First-principles data

substitutional F on the Se sublattice next to an adjacent V_Se in the same Se sublayer of unsupported monolayer 2H-WSe2 / r2SCAN+rVV10 (remark: such values missed their lab check) / transition level above valence band (-1/-2): 2.24 eV / transition level below conduction band (-1/-2): -0.54 eV / transition level relative to the vacuum level (-1/-2): -3.10 eV
indium monoantimonide-I, substitutional As on the In site (As_In) / r2SCAN+rVV10 with HSE06 band edges (remark: an unsure finite-size correction; a charge may not be stable; a lower state may be missing; spin-orbit coupling matters here, and is left out; this method missed its lab check) / transition level above valence band (+2/+1): 0.01 eV / transition level below conduction band (+2/+1): 0.35 eV
sinoite (disilicon dinitride oxide), substitutional Ba on the Si site (Ba_Si) / G₀W₀@r2SCAN + r2SCAN relaxation energies (remark: the host's gap may be too narrow; the carriers probably lie mostly on the host's atoms; not converged with the cell's size; not checked against measurements) / transition level above valence band (-1/-2): 3.33 eV
inverse spinel dizinc stannate (space group P4122, #91), substitutional Sb on the Sn site (Sb_Sn) / r2SCAN with HSE06 band edges + a hydrogenic model with r2SCAN's band mass (remark: the host's gap may be too narrow; this method missed its lab check) / transition level above valence band (+1/0): 3.24 eV / transition level below conduction band (+1/0): 0.03 eV
low quartz (silicon(IV) oxide), F interstitial (F_i) / HSE06 (remark: a lower state may be missing; the host's gap may be too narrow; this method missed its lab check) / transition level above valence band (0/-1): 2.06 eV / transition level below conduction band (0/-1): 5.76 eV
HfZrO4 (space group Cmmm), interstitial As / DD-RSH-CAM (remark: a lower state may be missing; this method missed its lab check) / transition level above valence band (-1/-3): 4.77 eV / transition level below conduction band (-1/-3): 1.68 eV
rutile SnO2 (space group P42/mnm), interstitial Ta / HSE06 + a hydrogenic model with r2SCAN's band mass (remark: a lower state may be missing; spin-orbit coupling matters here, and is left out; less sure for a partly filled d or f shell; the host's gap may be too narrow; this method missed its lab check) / transition level above valence band (+3/+2): 2.64 eV / transition level below conduction band (+3/+2): 0.22 eV / transition level above valence band (+2/+1): 2.76 eV / transition level below conduction band (+2/+1): 0.10 eV / transition level above valence band (+1/0): 2.84 eV / transition level below conduction band (+1/0): 0.03 eV
4H-carborundum, Ag interstitial (Ag_i), overall spin moment 1 μB when the defect charge is +2, 0 μB when it is +1, metastable arrangement when it is +1 / HISS (remark: this method missed its lab check) / transition level above valence band (+2/+1): 0.83 eV / transition level below conduction band (+2/+1): 2.85 eV
cubic boron monoarsenide, Zn interstitial (Zn_i) / HSE06 (remark: a lower state may be missing; a less sure level; may be too deep; this method missed its lab check) / transition level above valence band (+2/+1): 1.17 eV / transition level below conduction band (+2/+1): 0.66 eV / transition level above valence band (+1/0): 1.59 eV / transition level below conduction band (+1/0): 0.24 eV
w-aluminium nitride, substitutional Si on the N site (Si_N), spin magnetic moments of 2 and 1 μB in charge states +1 and 0, respectively / DD-r2SCAN / transition level above valence band (+1/0): 2.77 eV / transition level below conduction band (+1/0): 3.87 eV [experiment: AlN (P63mc): defect level below the conduction band 62 meV (for Si, donor), defect level below the conduction band 62 meV (for Si, donor ionization energy, Si on cation site)]
2H-moly disulfide (space group P63/mmc, #194), substitutional Zn on the Mo site (Zn_Mo) / DD-RSH-CAM / transition level above valence band (0/-1): 0.24 eV / transition level below conduction band (0/-1): 1.22 eV / transition level above valence band (-1/-2): 1.03 eV / transition level below conduction band (-1/-2): 0.44 eV
GaAl7N8 (space group Cm), Be on Al's site, an ordered alloy, on the 4b site with 4 N neighbours at a mean 1.89 Å / HSE06 (remark: the host's gap may be too narrow; not checked against measurements) / transition level above valence band (0/-1): 0.94 eV / transition level below conduction band (0/-1): 4.29 eV